Simulation summary

Task: estimate the PET-OMat-S (machine-learned potential) result for ZrAuAg2 in I4/mmm.
Answer: C44 64.10 GPa, Poisson's ratio (Voigt–Reuss–Hill average) 0.375, polycrystalline longitudinal elastic wave velocity vl 3.770 km s⁻¹, vt (polycrystal) 1.686 km s⁻¹ and ΘD (elastic) 213.7 K

Q: What does MACE-MPA-0 (machine-learned potential) give for Au3Nb in P4/nmm (remark: doubtful: the cell is unstable against strain in DFT)?
A: The C44 is 42.39 GPa and the Poisson's ratio (Voigt–Reuss–Hill average) is 0.417.